First-principles data

crystal & symmetry & system & functional & remark & hole mass (harmonic mean over directions) [m_e] \\
\hline
cadmium magnesium zinc oxide (Cd$_3$MgZn$_2$O$_6$) & P31m & - & r2SCAN & - & 0.551 \\
ScSn2BiO6 & Imm2 & at 4 GPa & PBE & - & 0.819 \\
strontium hafnium tin oxide (Sr$_2$HfSnO$_6$) & I4/m & - & TPSS & doubtful & 1.978 \\
AlAs$_2$In$_2$P & Cm & - & LDA & - & 0.119 \\